DFT results

compound, space group, case, functional, remark, result
GeSn2N4, "Pm, No. 6", -, HSE06@PBE, -, theoretical maximum bandgap in the neighbourhood of the Fermi energy 1.420 eV; theoretical energy gap between occupied and unoccupied states 1.420 eV
Ga5Al3Se8, "P3m1, No. 156", "Cd-for-Al substitution (site 2 of 3), 1 of 12 replaced", MACE-MPA-0 (machine-learned potential), doubtful: it includes the strain energy of another functional's geometry, substitution energy 1.10 eV
MoSeTe, "P2_1/m, No. 11", -, PET-MAD-S 1.6 (machine-learned potential), doubtful: it includes the strain energy of another functional's geometry, enthalpy of formation -0.44 eV per atom
Li2Sn5, P4/mbm, "(100) surface, 15.2 Å film", PBEsol, -, theoretical VBM–CBM gap 0.00 eV
Bi2InSbTe6, -, two-dimensional crystal, r2SCAN, -, theoretical maximum bandgap in the neighbourhood of the Fermi energy 0.758 eV; theoretical energy gap between occupied and unoccupied states 0.758 eV
Hf3Zr3N8, R-3m, -, PBEsol, -, volume per atom 13.2 Å³ per atom
TiSnS3Se, "P3m1, No. 156", "Sb-for-Se substitution, 1 of 4 replaced", LDA, doubtful, substitution energy 1.71 eV
HfSSe, -, "Bi substituting for Hf in a sheet, 25% Bi", PBE, -, "thickness t measured between outermost atomic centres 3.101 Å; ⟨dNN⟩ (dopant site, 6-fold coordination) 2.799 Å; change in the in-plane area per atom 5.055 %"